Calculated properties

When rhombohedral NaRhTe2 (#166) is calculated with LDA, the shear modulus (Hill average) is 23.20 GPa, the Young's modulus (Hill average) is 59.94 GPa, the elastic constant C11 is 113.6 GPa, the elastic constant C12 is 40.20 GPa and the elastic constant C13 is 29.94 GPa.
When rhombohedral BePbSSe (#160) is calculated with PET-OMAD-S (machine-learned potential), the shear modulus (Hill average) is 9.95 GPa, the Young's modulus (Hill average) is 25.80 GPa, the elastic constant C11 is 98.67 GPa, the elastic constant C12 is 38.41 GPa, the elastic constant C13 is 4.35 GPa and the elastic constant C33 is 9.20 GPa.